Calculated properties

Task: estimate the r2SCAN result for ordered CsSrSb0.5As0.5 in #99.
Answer: ΔH_f -1.00 eV per atom